{"compound": "unpassivated, adsorbate-free Ge(001) surface, 2×1", "system": "reaction GeH3C4H9(g) → GeH2C4H9* + H* (dissociative adsorption) at the two atoms of one dimer (bare Ge and bare Ge), 2.56 nm² cell", "method": "RPBE//r2SCAN+rVV10", "remark": "r2SCAN+rVV10 missed its lab check on barriers", "ΔE‡ (from the adsorbed state) [eV]": 0.57, "transition-state energy relative to the separated reactants [eV]": 0.76, "ΔE‡_rev [eV]": 1.51, "energetic span of the reaction path (largest rise from any state to a later one) [eV]": 0.76}
{"compound": "α-cristobalite SiO2(101) with a single-silanol surface concentration of 4.9 × 10¹⁴ cm⁻²", "system": "reaction O-SnBr3* + H2O → O-SnBr2(OH)* + HBr (co-reactant's ligand exchange; following O-H* + SnBr4 → O-SnBr3* + HBr; the grafted Sn is bonded to one O of the surface), 1.63 nm² cell", "method": "RPBE//r2SCAN+rVV10", "remark": "r2SCAN+rVV10 missed its lab check on barriers", "intrinsic activation energy (adsorbed state to transition state) [eV]": 1.05, "transition-state energy relative to the separated reactants [eV]": 0.72, "ΔE‡_rev (adsorbed products → TS) [eV]": 0.21, "overall kinetic barrier (largest E_later − E_earlier over all pairs of states, counting desorption) [eV]": 1.05}
{"compound": "Si(111) covered by 1 ML Cl (one per top Si atom)", "system": "etch step (*Si)2SiCl2 + Cl(g) → (*Si)SiCl3 + *Si• (Cl• breaking the Si-Si back bond; once the site has reacted with 1 Cl2), 1.15 nm² cell", "method": "HSE06-D3(BJ)//r2SCAN+rVV10 with a CCSD(T) cluster correction", "remark": "this method missed its lab check on barriers; an adsorbed atom starts beneath the surface; includes the strain of a crowded layer; semilocal DFT tends to lower or remove radicals' barriers", "barrier height measured from the adsorbed state [eV]": 0.68}
{"compound": "β-Si3N4(0001) with 6.0 NH2 and 6.0 NH per nm²", "system": "etch step (*N)2(*NH)Si(SH) + HCl(g) → (*N)2(*NH)SiCl + H2S(g) (HCl replacing SH), 1.50 nm² cell", "method": "RPBE//r2SCAN+rVV10", "remark": "r2SCAN+rVV10 missed its lab check on barriers; a higher saddle may lie on the way; a lower path may exist; a proton is already shared or passed in the adsorbed state; the saddle may be that of another motion", "barrier height ΔE‡ above the adsorbed pre-reaction complex [eV]": 1.79}